Within r²SCAN, an O atom (bonded to 2 In and 2 Zn; 3.86 Å from the defect) at interstitial H (charge +1; as a hydroxyl; nearest metals Zn at 2.4 Å, Zn at 2.4 Å, Zn at 2.5 Å, Zn at 2.6 Å and In at 2.6 Å) in amorphous In-Zn-O with In:Zn = 1:2 (remark: not checked against measurements; a learned potential made the glass; without the cell's charged background, about 0.2 eV higher per unit of positive charge; with the core hole its sign may differ) is found to have an initial-state O 1s binding-energy shift (relative to its element's mean in the defect-free film) of 0.31 eV and an initial-state O 1s binding-energy shift (relative to the same atom without the defect) of 0.53 eV. Within rev-vdW-DF2, SiH3N(CH3)2 adsorbed on Ni/Si-terminated NiSi(010) (axes b < a < c) (remark: some starts fell apart, so it may be short-lived) is found to have a shortest bond from adsorbate N to surface Si of 1.91 Å, a shortest bond from adsorbate Si to surface Si of 2.38 Å, a shortest bond from adsorbate Si to surface Ni of 2.47 Å, a shortest bond from adsorbate H to surface Ni of 1.57 Å, a longest C-N bond length within the adsorbate of 1.49 Å and a N-Si bond length within the adsorbate of 2.04 Å. the reaction Pt(CH3)3(Cp)* → Pt(cyclo[CCHCHCHCH])(CH3)3* + H* on Pt(111) was studied in r2SCAN+rVV10//rev-vdW-DF2 (remark: the same calculation in rev-vdW-DF2 missed its lab check; the barrier may be too low, as DFT didn't follow the whole path), where its activation barrier from the adsorbed reactant equals 0.63 eV and its energy of the transition state relative to the gas-phase reactant equals -1.03 eV. the gas-phase ligand exchange CuCl + Ga(CH3)3 → Cu(CH3) + Ga(CH3)2Cl was studied in collision-limit rate theory on ωB97M-V//ωB97X-D3(BJ) (remark: not checked against measurements; no saddle was found, and the real rate may be far lower; the pair may be trapped as a complex), where its log10 of an upper bound on the rate constant in cm³ molecule⁻¹ s⁻¹ (100 °C, high-pressure limit) equals -9.6, its log10 of an upper bound on the rate constant in cm³ molecule⁻¹ s⁻¹ (200 °C, high-pressure limit) equals -9.6, its log10 of an upper bound on the rate constant in cm³ molecule⁻¹ s⁻¹ (300 °C, high-pressure limit) equals -9.5 and its log10 of an upper bound on the rate constant in cm³ molecule⁻¹ s⁻¹ (400 °C, high-pressure limit) equals -9.5. The C$_{O}$–Sn$_{Hf}$ pair in m-HfO$_{2}$ (O site with 3 Hf ligands, mean bond length 2.08 Å, net spin moment 2 μB when the charge is 0 and 1 μB when it is -1, metastable geometry at charge -1) was studied in HSE (remark: one charge is never the lowest (negative U); the spin is unsure; the host also self-traps holes; such barriers missed their lab check, and real ones can be far lower), where its classical capture barrier from the configuration-coordinate curves (hole capture at charge -1) equals 1.31 eV and its Marcus capture barrier (hole capture at charge -1) equals 1.06 eV. Within LDA on r2SCAN+rVV10 geometries, a shorted capacitor of wurtzite Ga0.67Sc0.33N (0001) between Si-ended NiSi2(111) electrodes (8 cation planes thick, ordered alloy with zigzag chains of the rarer cation, fluorite-type NiSi2 strained to fit the film, abrupt single-domain model) (remark: the same calculation in HSE06 missed its lab check) is found to have an electron barrier (interface that the polarization points away from) of 1.53 eV, an electron barrier (interface that the polarization points toward) of 1.45 eV, a hole barrier (interface that the polarization points away from) of 1.55 eV and a hole barrier (interface that the polarization points toward) of 1.63 eV. a single Co adatom on Ir(111) with a quarter monolayer of O was studied in RPBE (remark: not checked against measurements; a lower site may have been missed; the adatom is metastable, as it's lower once it enters or rearranges the surface; it may sink or react before it hops; functionals disagree on its spin; the added element's arrangement is assumed), where its hopping diffusion barrier in the easiest direction equals 0.935 eV. Si$_{Ru}$ in hexagonal Ru [P6$_{3}$/mmc, #194] (supercell with 96 lattice sites) was studied in r²SCAN, where its middle principal value of the elastic dipole tensor equals -2.7 eV and its highest principal value of the elastic dipole tensor equals -0.5 eV. The reaction 1/2 H2(g) → H(surface) on 1L MoS$_{2}$, adsorbed hydrogen at an areal density of 5.7 atoms/nm² (simulation cell with a 1.40 nm² cross-section parallel to the surface) was studied in RPBE//r2SCAN+rVV10 (remark: not checked against measurements; a rebuilt layer, which a real surface needn't reach; its electronic state is in doubt), where its mean reaction energy (from zero up to this coverage) equals 1.11 eV and its mean reaction energy (from 2.9 per nm² up to this coverage) equals 1.05 eV. Mg on Al's site next to a vacancy of Al in wurtzite AlN [P63mc] (charge -1, spin 3/2, about Cs symmetry) was studied in PBEsol on HSE06 geometries, where its net spin on all the Al atoms equals 0.07 electrons, its net spin on all the Mg atoms equals 0.01 electrons and its net spin on all the N atoms equals 2.93 electrons. Within r2SCAN+rVV10, a (001)-oriented polar orthorhombic Hf$_{0.5}$Zr$_{0.5}$O$_{2}$ film (space group Pca2_1) between two short-circuited RuAl(110) electrodes (d = 8 cation planes, ordered, CsCl-type RuAl strained to the film, ideal abrupt interfaces, one domain, P counted from cubic fluorite, top-interface coverage of 1/2 added O per outermost cation, polarized toward the top interface) (remark: not checked against measurements) is found to have an out-of-plane zero-field polarization of the structure in the film's middle (counted from cubic fluorite) of 54.8 μC/cm², an electric displacement field in the film's middle of 54.9 μC/cm², an out-of-plane strain in the film's middle (relative to the bulk at the same in-plane lattice) of 0.0 % and a mean out-of-plane polar cation-anion offset in the bulk of 0.29 Å. The reaction SiF4(g) → SiF3* + F* (dissociative adsorption) at the two atoms of one dimer (bare Ge and bare Ge) on otherwise H-saturated Ge(001)(2×1) (cell cross-section 2.56 nm² parallel to the surface) was studied in transition-state theory on rev-vdW-DF2//r2SCAN+rVV10 (remark: r2SCAN+rVV10 missed its lab check on barriers), where its log10 of the rate of crossing the barrier in s⁻¹ (from the gas at 1 Torr, per free site, 300 °C) equals -3.2, its log10 of the rate of crossing the barrier in s⁻¹ (from the gas at 1 Torr, per free site, 400 °C) equals -2.4, its log10 of the rate of crossing the barrier in s⁻¹ (from the gas at 1 Torr, per free site, 500 °C) equals -1.9, its log10 of the rate constant of crossing the barrier in s⁻¹ (from the adsorbed state, 300 °C) equals 5.2, its log10 of the rate constant of crossing the barrier in s⁻¹ (from the adsorbed state, 400 °C) equals 6.1 and its log10 of the rate constant of crossing the barrier in s⁻¹ (from the adsorbed state, 500 °C) equals 6.8. Within RPBE//rev-vdW-DF2, dissociation of adsorbed SiHCl$_{3}$ into SiCl$_{3}$* and H* on the Ru/Si-terminated (110) surface of CsCl-type RuSi at an extra Si precoverage of 14.4 nm⁻² (0.97 nm² of surface per periodic cell) (remark: the clean surface's value is doubtful; it binds differently on the clean surface) is found to have an energy of the transition state less that on the clean surface, both relative to the gas of 0.85 eV. Within LAK on r2SCAN geometries, an O atom (bonded to 2 In and 2 Zn; 2.45 Å from the defect) at an O vacancy with one H 4.1 Å away (charge -1; as H on metal; the missing O was bonded to 1 In and 3 Zn; the metals nearest to the vacant site are In at 1.4 Å, Zn at 1.8 Å, Zn at 2.1 Å, Zn at 2.7 Å and Zn at 3.3 Å) in amorphous In-Zn-O with In:Zn = 1:3 (remark: such values missed their lab check; a learned potential made the glass; it may ionize in a larger cell; metals trap two of the electrons, and in HSE06 such forms are almost never as stable as charge +1; the sign means little, as η is near 1) is found to have a quadrupole coupling C_Q of ¹⁷O of 1.56 MHz. Migration of the N interstitial in cubic Ag [Fm$\bar{3}$m, #225] (at the highest-energy saddle point for 3D diffusion, N coordinated by 4 Ag) was studied in r²SCAN, where its vibrational energy ħω of N in the fixed host (lower of two modes across the path) equals 60 meV and its vibrational energy ħω of N in the fixed host (higher of two modes across the path) equals 60 meV. Within r2SCAN+rVV10, one N2 molecule in amorphous ZrSiO$_{4}$ network (most favorable site in one cell, center to nearest glass atom 2.61 Å before insertion, shortest contact after insertion 2.65 Å for N–O, no thermal motion) (remark: a learned potential made the glass) is found to have a harmonic wavenumber of the guest with the glass held still (highest mode) of 2490 cm-1, a harmonic wavenumber of the guest with the glass held still (2nd highest mode) of 190 cm-1, a harmonic wavenumber of the guest with the glass held still (3rd highest mode) of 180 cm-1, a harmonic wavenumber of the guest with the glass held still (4th highest mode) of 110 cm-1 and a harmonic wavenumber of the guest with the glass held still (5th highest mode) of 70 cm-1.